{"formula": "CCu3Se", "sg": "Amm2", "xc": "DFT (r2SCAN)", "calculated band gap Eg [eV]": 0.00}